Computed values

## monoclinic ZnFr2Te2 (#15), substitutional As on the Te site (AsTe), 1 in 12
N12 results
substitutional energy: 1.99 eV

## hexagonal Al5Mo (#182)
HISS results
density of electronic states g(E) within roughly 0.4 eV on either side of the Fermi level: 0.145 states/eV per atom

## monoclinic ordered AtBr2.5Cl0.5 (#8)
rVV10 results
computed E_gap: 0.60 eV

## monoclinic ordered Ge0.875Si0.125 (#11), neutral Ge-site vacancy (VGe) (site 2 of 7), 64-atom cell, Ge-rich
HSE06 hybrid DFT results
remark: doubtful: it includes the strain energy of another functional's geometry
formation energy: 3.05 eV

## tetragonal AlIn2PSb2 (#119), substitutional Pb on the Al site (PbAl), 1 in 5
HSE06 hybrid DFT results
computed energy of the lowest unoccupied state relative to the highest occupied state: 0.000 eV

## trigonal SrSiBi2O8 (#147)
GAM results
enthalpy of formation: -1.24 eV atom⁻¹

## orthorhombic GaPd4La2As3 (#21), substitutional Ag on the Pd site (AgPd) (site 3 of 3), 1 in 12
r2SCAN meta-GGA results
substitutional energy: 1.36 eV

## tetragonal Cu2CoSc3(1 1 0) (#123), 8.9 Å film
r2SCAN meta-GGA results
computed E_gap: 0.00 eV